{"compound": "trigonal Pb2SnSTe2", "space_group": "P3m1", "system": "at a pressure of 3 GPa", "method": "CHGNet 0.3.0 (machine-learned potential)", "remark": "without LO-TO splitting", "top zone-centre optical mode [1/cm]": 133}
{"compound": "tetragonal Sr2ScSbO6", "space_group": "I4/m", "system": "under biaxial strain of +1.6% in the (110) plane, other dimensions fixed", "method": "r²SCAN", "remark": "without LO-TO splitting", "top zone-centre optical mode [1/cm]": 754}
{"compound": "tetragonal CsNbO3", "space_group": "P4mm", "method": "PBEsol", "remark": "without LO-TO splitting", "top zone-centre optical mode [1/cm]": 857}
{"compound": "InScB2N4", "space_group": "I-42m", "method": "PBEsol", "remark": "without LO-TO splitting", "top zone-centre optical mode [1/cm]": 852}
{"compound": "MgPtPd2", "space_group": "P4/mmm", "system": "-2% biaxial strain in the (001) plane", "method": "r²SCAN", "remark": "without LO-TO splitting", "top zone-centre optical mode [1/cm]": 272}
{"compound": "rhombohedral CoPt3Al4", "space_group": "R3", "system": "at a pressure of 3 GPa", "method": "r²SCAN", "remark": "without LO-TO splitting", "top zone-centre optical mode [1/cm]": 382}
{"compound": "orthorhombic AgCuAl2", "space_group": "Pmmm", "method": "PBEsol", "remark": "without LO-TO splitting", "top zone-centre optical mode [1/cm]": 253}
{"compound": "Li2BaSrSb2", "space_group": "P-3m1", "system": "on the lattice of Li2BaCaSb2", "method": "HSE06", "remark": "without LO-TO splitting", "top zone-centre optical mode [1/cm]": 364}